Calculated properties

Compound; Space group; Case; Theory; Remark; Result
Cu₂MgSiS₄; Pmn2₁; point defect Ni_Si, site fraction 1/4; AM05; -; "total spin moment ms of the cell 1.998 Bohr magnetons; largest on-site spin moment 0.960 Bohr magnetons"
SnGeSi₂O₈; P2; neutral point defect v_Si (site 2 of 2), cell size N_atoms = 24; LAK; -; "total spin moment ms of the cell 4 Bohr magnetons; largest on-site spin moment 0.656 Bohr magnetons"
strontium copper fluoride (SrCuF₄); I4/mcm; point defect Li_Cu, site fraction 1/4; PBEsol+SOC; doubtful; "total spin moment ms of the cell 0.364 Bohr magnetons; largest on-site spin moment 0.549 Bohr magnetons; highest atom-resolved orbital moment mL in absolute value 0.028 Bohr magnetons"
zinc blende magnesium selenide; -; point defect Pt_Mg, site fraction 1/27; rev-vdW-DF2; -; "total spin moment ms of the cell 1.998 Bohr magnetons; largest on-site spin moment 0.887 Bohr magnetons"